DFT results

r²SCAN+rVV10 gives triclinic Na$_{3}$B$_{2}$Cl$_{9}$ [P$\bar{1}$, triclinic] a volume per atom of 24.5 A^3/atom. vdW-DF3-opt2 gives rhombohedral lithium dysprosium sulfide (LiDyS$_{2}$) [R$\bar{3}$m, rhombohedral] a heat of formation of -1.96 eV per atom. DFT-PBE predicts that trigonal GeSb$_{2}$O$_{6}$ [P312, trigonal] has a calculated direct band gap of 2.10 eV. r²SCAN+rVV10 gives tetragonal RbMn$_{2}$AsS [I4mm, tetragonal] a maximum atomic magnetic moment μ$_{max}$ of 3.90 Bohr magnetons, a saturation magnetization of 0.00 T and an energy by which FM order is favored over the best competing order of -500 meV per magnetic atom. r²SCAN+rVV10 gives NaLiSnTe2 [P4/nmm] a calculated E$_{gap}$ of 0.83 eV. PBEsol+DMFT at 600 K gives tetragonal Sr$_{2}$MnGe$_{2}$O$_{6}$N [P$\bar{4}$2$_{1}$m, tetragonal] (double counting: following, kelvin: 600) a relative DMFT spectral weight of the magnetic ions at the poorer gap edge (taken as 0 for no gap or a gap set by a wide band) of 62 %. r²SCAN+rVV10 predicts that BaAuTeF [Cmme] has a density of 7.72 g/cm³ and an E$_{coh}$ per atom of 4.49 eV per atom. a study of an altermagnet's splitting in HSE06 (with r²SCAN+U's k-mesh correction) predicts that rhombohedral scandium molybdenum oxide (ScMoO$_{3}$) [R3c, rhombohedral] has a mean AM spin splitting at the HSE06 level of 0.028 eV. DFT-r2SCAN gives monoclinic yttrium platinum silicide (Y$_{2}$Pt$_{3}$Si) [P2$_{1}$/m, monoclinic] a heat of formation of -1.25 eV per atom. diffusion Monte Carlo on cohesion (with LDA's fixed nodes) gives tetragonal magnesium arsenide (MgAs$_{4}$) [P4$_{1}$2$_{1}$2, tetragonal] an atomisation energy per atom calculated with diffusion QMC of 2.98 eV per atom. r²SCAN+rVV10 gives LiHoF4 [P2/m] a volume per atom of 11.7 A^3/atom. DFT-r2SCAN predicts that ilmenite-type LiTaO3 [R-3] has a heat of formation of -2.90 eV per atom. Measurements on LiTaO3 (hexagonal, R3c) find a formation enthalpy of -1419.2 kJ/mol (298 K).